Simulation summary

| Crystal | Symmetry | Functional | Volume [Å³ per atom] |
|---|---|---|---|
| orthorhombic Zr₂Pd₂LiAg | Amm2 | r²SCAN | 17.6 |
| cubic BaSrAuP | F4̄3m | rSCAN | 28.8 |